Computed values

Within HSE06, AgCoBa2N (P4/mmm) is found to have a mean density of states in a window of roughly ±0.4 eV centred on EF of 0.408 states/eV per atom.